DFT results

Task: estimate the LAK result for bcc iron (No. 229).
Answer: density of electronic states g(E) within roughly 0.4 eV on either side of the Fermi level 0.581 states/eV per atom, spin polarization ratio near the Fermi energy -60.79 % and largest atomic spin magnetic moment 2.669 μ_B
In experiments on Fe (Im-3m), the ordered moment is 2.18 μB (for Fe, spin moment, 3d plus 4s, neutron diffraction).

Task: estimate the GGA-PBE result for Br substituting for S (next to 3 Cr and 1 Cu) in CuAlCr4S8 (I-4m2) (1 in 16) (remark: doubtful: the moment doesn't fit the electron count, so bands are partly filled on this k-mesh).
Answer: cell spin magnetic moment 23.55 μ_B and largest atomic spin magnetic moment 2.879 μ_B

Q: What does HSE give for a two-dimensional structure of CdI2-type nickel dioxide (3 layers)?
A: The calculated VBM–CBM gap is 2.38 eV.

Task: estimate the GGA-PBE result for LaB5C (P4mm).
Answer: unit-cell parameter a 4.165 angstrom and lattice parameter c 3.953 angstrom

Q: What does HSE give for the (100) surface of ScTaO4 (I-4m2) (3.9 Å film)?
A: The CBM depth below vacuum is 2.59 eV.

Q: What does r²SCAN give for a neutral Ge vacancy (site 6 of 6) in SnSiGe2 (No. 156) (36-atom cell, from the pure elements) (remark: doubtful: it includes the strain energy of another functional's geometry)?
A: The E_f is 1.86 eV.

Task: estimate the GGA-PBEsol result for a neutral S vacancy (site 4 of 4) in Zn3S2Se (Cm) (36-atom cell, from the pure elements).
Answer: E_f 3.75 eV

Q: What does PBE+rVV10L give for a sheet of NbSeTe (P-3m1) (1 layer) (remark: doubtful)?
A: The work function φ is 5.26 eV.